Q: What does HSE06 (partly with r2SCAN force constants) + T-matrix and Boltzmann transport give for P-site C (C$_\text{P}$) in zinc-blende BP [#216] (1E20 defects/cc, defect charge -1, free-carrier scattering off) (remark: the same calculation in r2SCAN missed its lab check on dopants that give free carriers; from a small supercell, whose images affect the defect strongly)?
A: The drop in κ$_{lat}$ at T = 300 K is 25 % and the defect-induced thermal resistivity at 300 K is 0.63 m K/kW.

Task: estimate the r2SCAN ΔSCF on r2SCAN+rVV10 geometries result for a Cl atom (bonded to Al, and to Zn of the surface) of intact adsorbed AlMe2Cl on InGaZnO$_4$ (amorphous, bare surface) (adsorbate coverage of 0.86 per nm²) (remark: its lab check passed, but had no case like this; one small patch, and a learned potential made the glass; at best metastable, as a reacted form is lower).
Answer: Cl 2p3/2 binding energy (referenced to the vacuum level of the adsorbate-free surface, calibrated to one measured line) 205.20 eV